First-principles data

| Formula | Space group | Method | Calculated band gap [eV] |
|---|---|---|---|
| Bi2InS4Cl | C2/m | vdW-DF-cx | 1.45 |